First-principles data

At the PBE0-D3(BJ) on r²SCAN+rVV10 geometries level, the reaction Si-C + NH3 → Si-NH2 + H-C of one molecule with one Si-C bond in hydrogenated amorphous silicon carbonitride (SiCN:H) with 21% H (modelled as Si46N32C26H28) (mean over 3 typical bonds) (remark: barely checked against measurements; the glass is a bond-switching model; this glass's gap and easiest reactions may be those of defects; probably about 0.2 eV too low, to judge by coupled cluster on molecules; many such bonds gave no path; at some sites a higher saddle may lie on the way) shows a relative TS energy ΔE_TS (w.r.t. the gas-phase reactant and guest-free glass) of 1.82 eV. According to r²SCAN-D4//PBE0-D3(BJ), the gas-phase reaction Mg(EtCp)2 + NH3 → Mg(EtCp)(NH2) + EtCpH (remark: not checked against measurements; the saddle lies below the separated products; the barrier from the reactants' complex may be much higher) has a single-step enthalpy of the transition state relative to separated reactants at 298 K of 60.9 kJ/mol. At the rev-vdW-DF2 level, a stack of two identically oriented 1H-WS2 monolayers with no lateral offset (under a vertical pressure of 0.5 GPa, sites lettered from the bottom, anions in capitals) (remark: not checked against measurements; sensitive to the choice of valence shells) shows a relative stacking enthalpy (AbA BcB set to zero) of 84.25 meV per unit cell and an interlayer distance between facing atomic planes of 3.570 angstrom. According to r²SCAN+rVV10, bare Cu(111) following sulfur adsorption, 18.2 × 10¹⁴ cm⁻² S added (0.66 nm² cell) (remark: a rebuilt layer, which a real surface needn't reach) has a mean Bader charge of lifted surface Cu bonded to 3 S from the added atoms, before modification of -0.02 e, an average Bader charge after modification on lifted surface Cu bonded to 3 added S of 0.51 e, an average length of the intact Cu–Cu back bonds before surface modification, for a lifted surface Cu that binds 3 added S of 2.516 angstrom and a Cu–Cu distance following modification, averaged over the intact back bonds of a lifted surface Cu carrying 3 added S of 2.765 angstrom. At the r²SCAN level, an interstitial cobalt atom in monoclinic zirconia shows a nearest-neighbour Co–O distance, charge state +4 of 1.77 angstrom, a nearest-neighbour Co–O distance, charge state +3 of 1.82 angstrom, a nearest-neighbour Co–O distance, charge state +2 of 1.87 angstrom, a nearest-neighbour Co–O distance, charge state 0 of 1.90 angstrom and a nearest-neighbour Co–O distance, charge state -1 of 1.88 angstrom. At the ωB97X-D3(BJ) level, the reactant complex of the gas-phase reaction CoCp(CO) + Si(OH)(CH3)(OSiH3)2 → CoH(OSi(CH3)(OSiH3)2)Cp(CO) (triplet; second reactant: a molecular model of a silanol beside a methyl; surface modeled: a low-k organosilicate) shows a H-O bond length (bond that breaks during the reaction) of 0.96 angstrom, a Mayer bond order of the reaction's scissile H–O bond of 0.91, a cobalt–hydrogen distance for the bond that the reaction forms of 2.89 angstrom, a MBO of the Co–H bond that forms in the reaction of 0.00, a cobalt–oxygen distance for the bond that the reaction forms of 2.35 angstrom and a MBO of the Co–O bond that forms in the reaction of 0.17. At the PBE0-D3(BJ)//ωB97X-D3(BJ) level, the gas-phase ion-pair formation e⁻ + FeCl2(CO)4 → FeCl2(CO)3⁻ + CO⁺ + e⁻ (remark: not checked against measurements) shows a thermochemical threshold E_th(0 K) of 11.86 eV. At the HSE06 level, a gallium-on-silicon substitution in low quartz (silica) (charge +1, spin 1, about C1 symmetry, nucleus: Ga with 4 O at 1.74 to 1.93 Å, part of the defect, 1.89 Å from the atom with the most spin) (remark: HSE06, which gave the structure, may spread the hole too far; the isotropic part lacks core polarization) shows an A_iso(⁶⁹Ga) of -76.1 MHz and a ⁶⁹Ga anisotropic hyperfine parameter b (A∥ = a + 2b) of 1.29 MHz. At the HSE06 level, a vacancy of Al in α-Al2O3 (R-3c) (in its lowest form at each charge) (remark: not checked against measurements) shows a relaxation volume ΔV_rel of the -1 charge state, Fermi energy at the valence band edge of 4.8 Å3 and a defect relaxation volume in charge state -1 at E_F = E_CBM of -3.4 Å3. At the r²SCAN level, an O atom (bonded to 1 In and 2 Ga; 3.46 Å from the defect) at an O vacancy holding one H (charge +1; as H on metal; the missing O was bonded to 2 In and 1 Zn; nearest metals In at 2.1 Å, In at 2.1 Å, Zn at 2.7 Å, Zn at 3.6 Å and Zn at 3.6 Å) in InGaZnO4 (amorphous, low density, 5.53 g/cm³) (remark: such values missed their lab check; a learned potential made the glass) shows a ¹⁷O QCC (C_Q) of 5.58 MHz and a quadrupole asymmetry parameter η of 0.08. At the RPBE//rev-vdW-DF2 level, the surface reaction CH3C(CH)CH2(a) → CH3C(CH)CH(a) + H(a) on the N termination of ε-TaN(10-11) (remark: not checked against measurements) shows a ΔE of reaction with adsorbates at infinite separation of -0.72 eV. According to rev-vdW-DF2, the band of the rock of NH2 bonded to Si (mixed with the Si-N stretch of NH2 bonded to Si; motion of the slab's own bonds; the higher in wavenumber of 2 such; 6 modes per cell) at the reacting site after the step N-MoF5* + NH3 → N-MoF4(NH2)* + HF (earlier: MoF6 binds at N-H and loses F as HF; one surface proton had also moved) on (0001) surface of β-Si3N4 bearing 6.0 NH2 and 6.0 NH per square nanometer (1.5 nm² cell) (remark: not checked against measurements; the product may have lower forms; less sure, as it couples to atoms that were held) has an I_IR per cell (E ⊥ surface) of 22 km/mol. According to HSE06 ΔSCF on r²SCAN geometries, a Zn atom (neighbours O at 1.90, 1.90 and 1.92 Å; nearest metal Zn at 2.91 Å; 2.17 Å from the defect) at an O vacancy (charge +2; the missing O was bonded to 2 In and 2 Zn; nearest metals In at 1.8 Å, Zn at 2.2 Å, Zn at 2.5 Å, In at 2.9 Å and Zn at 3.2 Å) in amorphous indium-zinc oxide (1:5 In:Zn) (remark: not checked against measurements; a learned potential made the glass; without the cell's charged background, about 0.2 eV higher per unit of positive charge) has a Zn 2p core-level shift (CLS) from the mean Zn binding energy in the pristine film of 0.83 eV. According to HSE06 on r²SCAN geometries, an O vacancy (charge +1; the missing O was bonded to 3 Ga; nearest metals Ga at 1.8 Å, Ga at 2.0 Å, Ga at 2.2 Å, In at 3.3 Å and Ga at 3.4 Å) in amorphous indium-gallium oxide (1:2 In:Ga) (remark: not checked against measurements; a learned potential made the glass; this form is never the stable one in HSE06) has a standard deviation of the full EPR spectrum due to In, Ga and H hyperfine splittings of 74.5 mT, an rms EPR linewidth ΔB_rms (whole pattern, In, Ga and H hyperfine structure, top-contributing nucleus left out) of 36.2 mT and a PR_spin (fraction of cell, ≈180 atoms) of 0.039. At the r²SCAN with HSE06 band edges level, an interstitial manganese atom in rutile tin dioxide (P4_2/mnm, No. 136) (remark: a lower state may be missing; an unsure finite-size correction) shows a zero-phonon line (ZPL) for electron capture at q = +4 of 1.87 eV, a Franck–Condon relaxation energy on electron trapping by the +4 charge state of 1.14 eV, a mean phonon energy ħω for electron capture at q = +4 of 60 meV, a lower limit of the Huang-Rhys parameter for electron capture at q = +4 of 19.2, a classical NMP barrier (e⁻ capture, initial charge state +4) of 0.11 eV and an emission bandwidth at room temperature for electron capture by a center of charge +4 of 0.68 eV. At the ωB97M-V//ωB97X-D3(BJ) level, the gas-phase electron-impact dissociative ionization e + CHF2OCH3 → CH3OCF2⁺ + H + 2e (parent molecule: difluoromethyl methyl ether) shows a thermochemical threshold E_th(0 K) of 11.51 eV. According to PBE0-D3(BJ)//ωB97X-D3(BJ), gaseous NbMe2⁻ (quintet, anion of: dimethylniobium) (remark: a ground state's spin is unsure) has a triplet–quintet electronic energy gap, E(triplet) − E(quintet) of 0.28 eV. At the r²SCAN+rVV10 level, the reaction Cl* + H* → HCl(g) (recombinative desorption) at neighbouring atoms of two dimers in one row (Si-Cl and Si-H) on strained Si0.5Ge0.5(001)-(2×1):H, lattice-matched in plane to Si (−2.0%), with the reaction site excluded from the H coverage (2.36 nm² cell) (remark: one random arrangement of the alloy; the saddle may be that of another motion) shows an E_ZPE(TS) − E_ZPE(initial state) of -0.07 eV. At the r²SCAN+rVV10//rev-vdW-DF2 level, Rh(211) with adsorbed SiH3OC(CF3)(CHC(CF3)(O)) (remark: the same calculation in rev-vdW-DF2 missed its lab check on binding energies; some starts fell apart, so it may be short-lived; the slab's lower magnetic state isn't used) shows a Gibbs adsorption energy within the harmonic approximation at 200 °C and 10 Pa of -1.53 eV, a Gibbs adsorption energy within the harmonic approximation at 300 °C and 10 Pa of -1.22 eV and a Gibbs adsorption energy within the harmonic approximation at 400 °C and 10 Pa of -0.92 eV. At the HISS level, (O2)_i in amorphous In–Ga–Zn–O (In:Ga:Zn = 5:1:3) (at a site beside a void where it rests at charge 0 as a triplet O2 molecule, with O bonded to no metal, and O bonded to In at 2.59 Å, Fermi level at the conduction band minimum, against O2 gas) (remark: a learned potential made the glass; not checked against measurements, and a related check on crystals missed; without dispersion; one site in one model) shows an E_form, charge state 0 of 0.48 eV, an E_form, charge state -1 of -0.39 eV and an E_form, charge state -2 of -0.72 eV. At the scalar-relativistic MP2 level, the Ca–Sb pair (neutral atoms, isolated) (lowest electronic state found, relative to the separate atoms) (remark: not checked against measurements) shows an interaction potential at an internuclear distance of 0.25 Å of 10510.2 eV, an interaction potential at an internuclear distance of 0.3 Å of 6891.7 eV, an interaction potential at an internuclear distance of 0.35 Å of 4648.0 eV, an interaction potential at an internuclear distance of 0.4 Å of 3266.7 eV, an interaction potential at an internuclear distance of 0.45 Å of 2376.0 eV and an interaction potential at an internuclear distance of 0.5 Å of 1780.5 eV. According to HSE06 on r²SCAN geometries, an O atom (bonded to 1 Ga and 2 Zn; 3.52 Å from the defect) at an O vacancy holding one H (charge -1; as H on metal; the missing O was bonded to 2 Ga and 2 Zn; nearest metals Ga at 1.1 Å, Ga at 1.7 Å, Zn at 2.5 Å, Ga at 3.2 Å and Zn at 3.4 Å) in amorphous gallium-zinc oxide (2:1 Ga:Zn) (remark: such values missed their lab check; a learned potential made the glass; metals trap two of the electrons, and in HSE06 such forms are almost never as stable as charge +1; includes a lasting rearrangement of the glass; the sign means little, as η is near 1) has a ¹⁷O QCC (C_Q) of -3.11 MHz. At the scalar-relativistic r²SCAN level, an isolated pair of neutral P and Co atoms (lowest electronic state found, head-on collision, by centre-of-mass energy) (remark: not checked against measurements) shows a classical turning point at 300 eV of 0.680 angstrom, a classical turning point at 1000 eV of 0.4626 angstrom and a classical turning point at 3000 eV of 0.308 angstrom. At the ωB97X-D3(BJ) level, the transition structure for the gas-phase conversion of SiCl3(CH2CH2CH3) and Si(NH2)4 into SiCl2(NH2)(CH2CH2CH3) and SiCl(NH2)3 (singlet path; second reactant: a molecular model of an amino group; surface modeled: silicon nitride) shows a magnitude of the imaginary vibrational frequency of 106 cm⁻¹ and a Hirshfeld group charge Q of the atoms originating from the first reactant of -0.23 e. At the a collision-limit estimate on r²SCAN-D4//PBE0-D3(BJ) level, the gas-phase reaction Si(NEt2)(OMe)3 → Si(OMe)3 + NEt2 (remark: not checked against measurements) shows an upper limit of log10 k∞ (k∞ in s⁻¹) at 200 °C of -22.0, an upper limit of log10 k∞ (k∞ in s⁻¹) at 300 °C of -14.7 and an upper limit of log10 k∞ (k∞ in s⁻¹) at 400 °C of -9.5. According to r²SCAN with HSE06 band edges, Cu on Zr's site in HfZrO4 (P-1) (an ordered alloy) (remark: less sure for a partly filled d or f shell; the host's gap may be too narrow; this method missed its lab check) has a charge-state transition level (1+/2+) referenced to the VBM of 0.65 eV, a charge-state transition level (1+/2+) under the CBM of 4.73 eV, a charge-state transition level (1−/1+) referenced to the VBM of 0.82 eV, a charge-state transition level (1−/1+) under the CBM of 4.56 eV, a charge-state transition level (2−/1−) referenced to the VBM of 1.89 eV and a charge-state transition level (2−/1−) under the CBM of 3.49 eV. At the LC-ωPBE-D3(BJ)/SMD//B3LYP-D4 level, Sc-O bond breaking by HF(aq) in Sc2O3 modeled as a ScF2(H2O)-OSc(OH)2(H2O) cluster (3 further explicit waters, etchant at 1 mol/L, a path on which the metal first binds the new group) (remark: this method missed its lab check; the change with temperature is unreliable; rough, as its top isn't a saddle; the metal has fewer neighbors than in many solids, so may react far more easily than its film; the metal may hold too few waters; ωB97M-V's barriers on metals are below measured ones; forms with a further bridge, which can be much lower, were left out) shows a log10 of the reaction rate per bond in 1/s from the Eyring equation at 80 °C with 1 M etchant of 5.7. According to LAK on r²SCAN geometries, an O atom (bonded to 1 In, 1 Ga and 1 Zn; 3.94 Å from the defect) at an O vacancy holding two H (charge +2; as one H on metal and a hydroxyl; the missing O was bonded to 2 In, 1 Ga and 1 Zn; nearest metals Zn at 2.0 Å, Ga at 2.1 Å, In at 2.5 Å, In at 2.9 Å and Ga at 3.2 Å) in amorphous indium gallium zinc oxide with an atomic ratio of In:Ga:Zn = 1:2:1 (remark: such values missed their lab check; a learned potential made the glass) has a ¹⁷O QCC (C_Q) of 4.41 MHz. According to r²SCAN+rVV10//rev-vdW-DF2, Al(CH2CHCH2)Cl on the Al/Ni-terminated (110) surface of NiAl (remark: the same calculation in rev-vdW-DF2 missed its lab check) has a ΔE_f [Al(s), CH4(g), HCl(g), H2(g) reference] of 0.90 eV. According to r²SCAN, boron-doped SiGe (F-43m) with a dopant concentration of 2.2×10²⁰ atoms/cm³ (0.926% of the silicon replaced) (ordered alloy, periodic array of neutral dopants, at the undoped r2SCAN lattice, no spin-orbit coupling) (remark: the same calculation in HSE06 missed its lab check) has a m_opt (pristine host, rigid-band model, equal hole density) of 0.288 m_e and an unscreened plasma energy of the undoped host in the rigid-band approximation at the same hole concentration of 1.02 eV. At the r²SCAN+rVV10 level, an F atom (in F2Si; bonded to Si; one of 2 alike) of reacted SiF2 (inserted into a surface Si-Si bond) on H-covered Si(100)-p(2×1) with all dimers doubly occupied (one H per dimer Si) (coverage 0.85 per nm²) (remark: other products may be lower) shows a length of the F–Si bond of 1.60 angstrom and a height relative to the topmost heavy atom of the surface before adsorption of 2.4 angstrom. At the r²SCAN level, a Ga atom (neighbours O at 1.81, 1.84 and 1.85 Å; H at 1.63 Å; nearest metal Zn at 2.79 Å; 1.63 Å from the defect) at an O vacancy holding one H (charge +1; as H on metal; the missing O was bonded to 1 In, 1 Ga and 1 Zn; nearest metals Ga at 1.8 Å, In at 2.1 Å, Zn at 2.4 Å, In at 3.2 Å and Zn at 3.3 Å) in amorphous indium gallium zinc oxide with an atomic ratio of In:Ga:Zn = 4:2:3 (remark: not checked against measurements; a learned potential made the glass; without the cell's charged background, about 0.2 eV higher per unit of positive charge; with the core hole its sign may differ) shows a ΔE_B(Ga 1s, initial state) with respect to the pristine-film Ga average of 0.77 eV and a Ga 1s BE shift (initial state only, same atom, defective minus pristine) of 0.70 eV.